Computed values

## BaSrBiTaO<sub>6</sub> (Cm, No. 8)
r²SCAN+D3(BJ) results
remark: doubtful: it includes the strain energy of another functional's geometry
formation energy referenced to the C2/m phases of Ba<sub>2</sub>BiTaO<sub>6</sub> and Sr<sub>2</sub>BiTaO<sub>6</sub>: 5.855 meV per atom